Computed values

Crystal & Space group & Case & Functional & Volume [Å³ per atom] \\
\hline
Co6GaAl5 & Cmmm & - & r²SCAN & 11.3 \\
Cd$_6$LaSc & P4/mmm, #123 & (001) plane strained biaxially by -0.8% & r²SCAN & 22.9 \\
ordered Ga$_{0.8}$Al$_{0.2}$As$_{0.4}$Sb$_{0.6}$ & Imm2, #44 & - & PET-OMAD-S (machine-learned potential) & 26.2 \\
AlTeF & P$\bar{1}$, #2 & - & HSE06+D3(BJ) & 21.5 \\
SnPb$_2$O$_4$ & Pmc2$_1$, #26 & - & MACE-MPA-0 (machine-learned potential) & 19.3 \\
LiAlW$_2$O$_8$ & P$\bar{3}$m1, #164 & - & PBEsol & 12.8 \\
Rh$_2$AgGe & P4/mmm, #123 & ordered, space group P4/mmm, 33% unlike pairs & r²SCAN & 14.7 \\
CSi$_4$ & Imm2, #44 & (001) plane strained biaxially by +4.5% & PET-MAD-S 1.6 (machine-learned potential) & 16.3 \\